Simulation summary

When cubic CMg2Rh6(111) surface in Fm-3m, #225 (13.6 Å thick film) is calculated with vdW-DF2 (remark: doubtful: it includes the strain energy of another functional's geometry), the E_surf is 1.40 J/m^2.

We ran HSE06 hybrid DFT on tetragonal Co5Si(101) surface in P4/mmm, #123 (9.9 Å thick film) and found that its magnetization M is 1.43 μB per atom.

We ran r2SCAN meta-GGA on Tl-site Pb in trigonal Pd2Se3Tl in P-3m1, #164 (substituted fraction x = 1/6) (remark: doubtful: two programs disagree under PBEsol) and found that its length of lattice vector c is 5.876 Å and its ΔV_atom/V_atom is -1.097 %.

When monoclinic InO4Ta(001) surface in C2/m, #12 (19.9 Å thick film) is calculated with DFT (PBEsol), the electron affinity χ is 5.84 eV.

We ran r2SCAN meta-GGA on the (101) surface of Ca4InSb in P4/mmm (17.2 Å film) (remark: doubtful: the gap is so narrow that the bands may be crossed or inverted) and found that its calculated smallest direct gap is 0.128 eV.

When a neutral H interstitial defect in trigonal Hf6NiSe2 in P31m, #157 (27-atom host supercell, chemical potentials taken from the elemental phases) is calculated with r2SCAN meta-GGA, the E_form is -0.21 eV.

We ran HISS on the (010) surface of Ag2SnSe2Te in Cmc21 (7.5 Å film) and found that its electron affinity χ is 4.04 eV.

When HfZrV2Se8 in C2/m is calculated with r2SCAN meta-GGA, the magnetization M is 0.19 μB per atom.

When the (100) surface of In5PAs2Sb2 in Imm2 (6.6 Å film) is calculated with PET-OMat-S (machine-learned potential), the E_surf is 0.43 J/m^2.

When tetragonal AlCuMg2 in P4mm, #99 is calculated with DFT (PBEsol), the stiffness matrix element C13 is 48.81 GPa, the stiffness matrix element C33 is 80.88 GPa, the stiffness matrix element C44 is 26.55 GPa, the Poisson's ratio (Hill) is 0.304, the polycrystalline longitudinal sound velocity is 5.391 km/s and the polycrystalline shear wave velocity is 2.859 km/s.

When tetragonal Ag8As in I4/mmm, #139 is calculated with MACE-MPA-0 (machine-learned potential), the stiffness matrix element C44 is 35.04 GPa, the Poisson's ratio (Hill) is 0.375, the polycrystalline longitudinal sound velocity is 3.417 km/s, the polycrystalline shear wave velocity is 1.529 km/s and the Debye temperature from elastic constants is 195.6 K.

When monoclinic Br6K2Os(001) surface in C2/m, #12 (5.9 Å thick film) is calculated with DFT (PBEsol), the E_surf is 0.07 J/m^2.

When rhombohedral IrO8Ru3 in R-3, #148 is calculated with PBEsol+DMFT, the largest long-lived d-shell local moment in the paramagnetic state is 0.466 μB, the largest instantaneous d-shell magnetic moment is 1.647 μB and the quasiparticle mass enhancement factor m*/m_b is 1.408.

When monoclinic ordered Cd0.5Hg0.5S0.5Se0.5 in Pm, #6 is calculated with DFT-LDA, the calculated highest occupied to lowest unoccupied eigenvalue gap is 0.029 eV.

We ran PBEsol+DMFT on a neutral N interstitial defect in trigonal CGaMnV in P-3m1, #164 (32-atom host supercell) and found that its largest long-lived d-shell local moment in the paramagnetic state is 1.849 μB and its largest instantaneous d-shell magnetic moment is 2.534 μB.

When rhombohedral CGeSi3(11-20) surface in R-3m, #166 (5.4 Å thick film) is calculated with r2SCAN meta-GGA, the average DOS within approximately ±0.2 eV of the Fermi level is 0.273 states/eV per atom.